{"compound": "α-cristobalite SiO2(101) with 4.9 Q³ silanols/nm²", "system": "O atom (in C3H9O3Si; bonded to O and Si; accepting an H bond from O) of the adsorbed product of the step O-SiMe3* + O3 → O-SiMe2(OOOMe)* (earlier: SiMe3(NMe2) binds at O-H and loses NMe2 as HNMe2), coverage 0.61 per nm²", "method": "r2SCAN on r2SCAN+rVV10 geometries", "remark": "the product may have lower forms", "Bader charge on O in the ground state [e]": -0.80}